## α-quartz SiO2(0001) with 9.7 geminal silanols per nm², O atom (bonded to Mo) of intact adsorbed MoOCl4, coverage 0.70 per nm²
r2SCAN+rVV10 results
d_O-Mo: 1.65 Å
height above the topmost non-hydrogen atom of the adsorbate-free surface: 4.3 Å

## orthorhombic HfSi (Pnma, orthorhombic), hafnium antisite on the silicon site
PBEsol + dilute-defect thermodynamics with r2SCAN vibrations results
remark: not checked against measurements
base-10 logarithm of the equilibrium number of defects per lattice site at 400 °C in the stoichiometric compound: -36.1
base-10 logarithm of the equilibrium number of defects per lattice site at 400 °C in off-stoichiometric material with 0.2 at.% excess hafnium: -6.8
base-10 logarithm of the equilibrium number of defects per lattice site at 400 °C in off-stoichiometric material with 0.2 at.% excess silicon: -53.9

## amorphous InGaZnO4, In atom (neighbours O at 2.08, 2.19, 2.21, 2.22 and 2.42 Å; nearest metal Zn at 2.95 Å; 2.14 Å from the defect) with the most spin in its sphere at an O vacancy (charge +1; the missing O was bonded to 1 In and 3 Zn; nearest metals Zn at 1.9 Å, Zn at 2.1 Å, In at 2.1 Å, Zn at 2.5 Å and Ga at 3.3 Å)
LAK on r2SCAN geometries results
remark: a learned potential made the glass; it may ionize in a larger cell; this form is never the stable one in HSE06
s-channel spin population in the atom's projector augmented-wave sphere: 0.078 electrons
p spin population ρp inside the atom's PAW sphere: 0.044 electrons
d contribution to the atomic spin moment inside the PAW sphere: 0.004 electrons

## amorphous mixed oxide of indium, gallium and zinc in the atomic proportions 1:1:2, metal with a share of the trapped electrons at an O vacancy (charge 0)
HSE06 on r2SCAN geometries results
remark: such values missed their lab check; a learned potential made the glass; some sites include a lasting rearrangement of the glass
magnitude of the ⁷¹Ga quadrupole coupling constant C_Q, averaged over 14 sites where the metal is Ga: 17.5 MHz
lowest gallium-71 quadrupolar coupling magnitude C_Q across 14 sites where the atom is gallium: 7.3 MHz
max abs(C_Q) of ⁷¹Ga for 14 sites with Ga as that atom: 29.5 MHz
standard deviation (1σ) of the magnitude of the ⁷¹Ga quadrupolar coupling constant C_Q over 14 sites where that atom is Ga: 6.5 MHz

## wurtzite GaN alloyed with Sc at 8.33% of the cation sites, (0001) film, in-plane biaxial strain +2%, a single quasi-random Ga₄₄Sc₄N₄₈ configuration
r2SCAN+rVV10 results
ρ: 5.717 g/cm^3
effective polar-mode frequency perpendicular to the c-axis: 524 cm⁻¹
c-axis effective polar phonon wavenumber: 496 cm⁻¹

## polar orthorhombic (Pca21) HfO2 with Ce on 6.25% of the cation sites, (111) film at -2% biaxial strain, one quasi-random Hf30Ce2O64 cell, uniform polarization reversal with the polar and spacer layers swapping roles
r2SCAN+rVV10 results
volume per cation at the transition state: 33.63 Å3
calculated band gap (at the transition state): 2.64 eV

## substrate-free HfO₂ film with a thickness of 2 cation layers, cut parallel to the (010) plane of the polar Pca21 crystal, polar axis along c, 2 O per surface replaced by 2 F each, per 26 Å² cell
LDA on r2SCAN+rVV10 geometries results
remark: not checked against measurements
energy of the uncleaved crystal above the bulk monoclinic phase (space group P21/c): 48.6 meV per cation

## 2-atom Cu cluster on the bare GaN(101̄0) surface, lowest-energy isomer identified, without surface reaction
rev-vdW-DF2 results
remark: the same calculation in r2SCAN+rVV10 missed its lab check; the flat form isn't level
energy released per atom when isolated adatoms aggregate into the cluster (positive if exothermic): 0.39 eV
reaction energy for cluster(N) → cluster(N−1) + isolated adatom, all adsorbed: 0.79 eV
energy per atom above the bulk-metal reference: 1.01 eV
energy released per atom on forming the adsorbed cluster from free gas-phase atoms (positive if exothermic): 2.59 eV

## bare TiN(100) surface, reaction BH3 → BH2* + H* (dissociative adsorption), 1.16 nm² slab cell
r2SCAN+rVV10 results
zero-point energy correction to the activation energy from the adsorbed state: -0.17 eV
ΔE_ZPE of the TS with respect to the separated reactants: -0.01 eV
zero-point correction to E_ads before reaction: 0.16 eV
ZPE correction to the reaction energy, separated reactants → product: 0.02 eV

## heavily In-doped Si₃Ge (P-4m2) with 1.56% substitution on the Ge sublattice (1.9×10²⁰ cm⁻³), ordered alloy, neutral dopants in a periodic supercell, undoped r2SCAN lattice parameters, without SOC
r2SCAN results
remark: the same calculation in HSE06 missed its lab check
calculated change in Eg on adding as many holes to the undoped host in jellium: 0.004 eV
m*h,opt of the undoped host at matched carrier density with jellium compensation: 0.315 m₀
unscreened plasma energy of the pristine host with as many holes and a uniform compensating background charge: 0.908 eV

## clean ruthenium (0001) surface, methoxo(methyl)bis(methylcyclopentadienyl)hafnium adsorbed on a full inhibitor layer of pyridine (bound by pyridine → pyridine*; 2.5 per nm²), less one molecule per cell,, lateral cell area: 1.57 nm²
transition-state theory on r2SCAN+rVV10 results
remark: not checked against measurements; with estimated vibrations
Arrhenius desorption activation energy of the intact molecule at 250 °C: 1.66 eV
log10 of the prefactor of molecular desorption in s⁻¹ at 250 °C: 21.4
log10(k_des/s⁻¹) for molecular desorption at 150 °C: 1.6
log10(k_des/s⁻¹) for molecular desorption at 250 °C: 5.4
log10(k_des/s⁻¹) for molecular desorption at 350 °C: 7.9

## gas-phase dissociation LaCl3(OMe2)⁻ → LaCl3⁻ + Me2O
ωB97M-V//ωB97X-D3(BJ) results
remark: not checked against measurements
reaction energy for dissociation at 0 K: 0.40 eV

## cubic GaSb, hafnium substituting for gallium
r2SCAN+rVV10 results
hafnium Bader net charge at a total defect charge of +1: 1.59 e
hafnium Bader net charge at a total defect charge of 0: 1.47 e
hafnium Bader net charge at a total defect charge of -1: 1.36 e

## O_ad on free-standing ML BiOCl
HSE06 results
remark: the same atoms are lower as another defect; such values missed their lab check
transition level ε(0/-1) measured from the VBM: 1.85 eV
transition level ε(0/-1) measured down from the CBM: 1.92 eV
vacuum-aligned ε(0/-1): -6.33 eV
transition level ε(-1/-2) measured from the VBM: 2.26 eV
transition level ε(-1/-2) measured down from the CBM: 1.51 eV
vacuum-aligned ε(-1/-2): -5.92 eV

## sapphire (Al₂O₃), oxygen vacancy, spin-polarized, total moment 0 μB at charge state 0 and 1 μB at charge state -1
DD-r2SCAN results
remark: one charge is never the lowest (negative U); such values missed their lab check
E(q = 0, Req of q = -1) − E(q = 0, Req of q = 0): 2.00 eV
S (q = 0, from the q = -1 geometry): 44
effective vibrational quantum ħΩ at charge 0 along the generalized coordinate Q between charge states 0 and -1: 40 meV
effective vibrational quantum ħΩ at charge -1 along the generalized coordinate Q between charge states 0 and -1: 37 meV
photoluminescence linewidth at 0 K for recombination of a valence-band hole with the defect in charge state -1: 0.73 eV

## surface reaction CHC(C)O_ads → CCO_ads + CH_ads over Rh(211)
rev-vdW-DF2 results
breaking C–C bond length in the transition state: 1.88 Å
absolute value of the transition-state imaginary frequency, frozen slab: 406 cm⁻¹
net adsorbate charge at the transition state from Bader analysis: -0.72 e
zero-point energy correction to the forward activation energy: -0.10 eV

## O interstitial in amorphous In-Ga-O (In:Ga = 1:2), where at net charge 0 the defect is a peroxide dumbbell, its two O ends bound to Ga at 1.90/2.05 Å and 1.97/2.01 Å respectively
HSE06 results
remark: a learned potential made the glass; not checked against measurements, and a related check on crystals missed; the RPA puts such levels lower in energy; one site in one model; includes a lasting rearrangement of the glass
transition level ε(0/-2) measured down from the CBM: 1.36 eV

## adsorbate-free Cu(111), O atom (in C5O5W; bonded to C; one of 5 alike) of reacted W(CO)6 (split into C5O5W (on Cu) and CO (on Cu)), θ = 1.14 nm⁻²
r2SCAN on r2SCAN+rVV10 geometries results
remark: other products may be lower; a charge-transfer final state, so the main line may lie higher
atoms-in-molecules (AIM) charge on O with the core vacancy present and its charge counted: -0.71 e
number of electrons gained by the adsorbate on core-hole formation from Bader analysis, which overestimates the charge transfer: 0.80

## aqueous equilibrium [SiO(OH)3]⁻ + C6H5NO2 ⇌ [Si(C6H4NO2)(OH)4]⁻, ligand, in any protonation state: picolinate
PBE0-D3(BJ)/SMD//B3LYP-D4 with 12 explicit outer waters results
remark: not checked against measurements, and ωB97M-V/SMD's mean absolute error on binding constants is 1.8 log units
logarithm of the equilibrium constant (log_10 K) at 25 °C: -4.0

## V_O defect in amorphous In-Ga-Zn oxide, In/Ga/Zn = 1/1/4, 156-atom supercell, sample 5
r2SCAN results
remark: a learned potential made the glass; not checked against measurements
site-averaged energy over all O sites above the lowest-energy form found, q = +2, locally relaxed: 1.62 eV
std. dev. of the energy over all O sites, charge +2, locally relaxed structures: 0.65 eV

## otherwise H-terminated Si(001)-2×1, band of the scissor of SiH2 bonded to two Si (one mode per cell) at the reacting site before the step Cl* + H* → HCl(g) (with both atoms from the first of two neighbouring top atoms that aren't dimerised (SiH-Cl and SiH-H); each site atom also has an outer H), lateral cell size 2.4 nm²
PBEsol results
remark: not checked against measurements; rough, from few k-points
infrared band strength per cell, summed over the two in-plane axes: 4.4 km/mol

## an isolated pair of neutral Se and Xe atoms, lowest electronic state found, relative to the separate atoms
scalar-relativistic ωB97M-V results
remark: not checked against measurements
pair interaction energy at an interatomic distance of 2.2 Å: 1.771 eV
pair interaction energy at an interatomic distance of 2.4 Å: 0.889 eV
pair interaction energy at an interatomic distance of 2.6 Å: 0.679 eV
pair interaction energy at an interatomic distance of 2.8 Å: 0.533 eV
pair interaction energy at an interatomic distance of 3 Å: 0.235 eV
pair interaction energy at an interatomic distance of 3.25 Å: 0.058 eV

## the reaction CH2C(O)CHC(CH2)O* → CH2CCHC(CH2)O* + O* on Ni/Si-terminated NiSi(010) (axes b < a < c)
harmonic transition-state theory on RPBE//rev-vdW-DF2 results
log10(k1/s⁻¹), forward step, T = 200 °C: -2.0
log10(k1/s⁻¹), forward step, T = 300 °C: 0.7
log10(k1/s⁻¹), forward step, T = 400 °C: 2.6
log10 of the reverse reaction rate per site in s⁻¹ at unit coverages and 300 °C: -5.4

## gas-phase dissociative ionization e⁻ + Zr(CH2tBu)Cl3 → ZrCl3⁺ + CH2tBu + 2 e⁻
r2SCAN-D4//ωB97X-D3(BJ) results
remark: not checked against measurements
Eth (thermochemical, 0 K): 10.49 eV